We ran DFT-PBEsol on ZrO₂ + 12.5 at.% La (cation basis), orthorhombic Pbca, antipolar, with 3.12% of O sites empty to balance the dopant charge (εxx = εyy = -2% referred to the polar phase's (001) plane, this phase's own lowest-energy orientation, one SQS realization, Zr₂₈La₄O₆₂) (remark: not checked against measurements) and found that its relative energy ΔE (vs. monoclinic film) is -33.5 meV per formula unit.

We ran HSE06 on r2SCAN+rVV10 geometries on Al,Nb co-doped antipolar orthorhombic Pbca HfO₂ with 6.25% Al and 6.25% Nb on the cation sites (εxx = εyy = +2% referred to the polar phase's (001) plane, this phase's own lowest-energy orientation, one SQS realization, Hf₂₈Al₂Nb₂O₆₄) (remark: not checked against measurements) and found that its relative energy ΔE (vs. monoclinic film) is 111.6 meV per formula unit.